Calculated properties

Within HSE06, LiMg14InSeS15 [#38] is found to have a calculated band gap with SOC of 2.79 eV, a calculated density of 2.97 g/cm3 and a signed distance to the hull of all other phases (positive above) of 25 meV/atom.
Within r2SCAN+U, RhTiCl7 [#48] is found to have a formation energy of -1.27 eV atom⁻¹.
Within r2SCAN, Cs2MgGe [#63] is found to have a mean atomic volume of 42.8 Å³ per atom.
The point defect Vac_Se⁰ in NaAcTeSe [#160] (Se-rich) was studied in r2SCAN+rVV10, where its formation energy equals 5.06 eV.
Within HSE06, Ca26RuC27Se9 [P3m1] is found to have a formation energy of -0.60 eV atom⁻¹.
a (100)-oriented La2RhTaO7 surface [#74] was studied in r2SCAN, where its surface energy σ equals 1.16 J m⁻².
a (102)-oriented K8Ag8Mg8HfSn7O32 surface [#1] was studied in r2SCAN+rVV10, where its surface energy σ equals 0.87 J m⁻².
CsK2Bi2Ta3O12 [#12] was studied in r2SCAN, where its calculated density equals 5.95 g/cm3, its signed distance to the hull of all other phases (positive above) equals 98 meV/atom and its E_coh equals 5.65 eV atom⁻¹.